DFT results

DFT (r2SCAN) predicts that Mn$_4$Nb$_2$Si$_5$(1 0 0) surface in Ibam (remark: on (100), next to Mn and Nb) has a NH$_3$ dissociated-state energy with the fragments next to each other (r2SCAN meta-GGA) of -0.59 eV.
DFT (r2SCAN) gives the (100) surface of Ba2BiO in I4/mcm (remark: on (100), N next to Ba, H to O) a NH$_3$ dissociated-state energy with the fragments next to each other (r2SCAN meta-GGA) of -0.54 eV.